Calculations on B5AlSb6 (space group Cm, No. 8) with SevenNet-0 (machine-learned potential) yield a frequency of the lowest Γ-point optical mode (negative values denote imaginary frequencies) of 60.78 cm-1. Calculations on ordered InSb0.5P0.5 (space group P-4m2, No. 115) (lattice fixed to that of In2AsP) with WC yield a frequency of the lowest Γ-point optical mode (negative values denote imaginary frequencies) of 15.87 cm-1. With GFN1-xTB (tight binding), we obtain for ordered Ge0.375Si0.625 (space group Amm2, No. 38) (-0.8% [010] uniaxial strain) a frequency of the lowest Γ-point optical mode (negative values denote imaginary frequencies) of 64.70 cm-1. Calculations on WSiGe (space group P3212) (-0.75% uniaxial strain along [0001]) with r2SCAN yield a frequency of the lowest Γ-point optical mode (negative values denote imaginary frequencies) of 129.7 cm-1.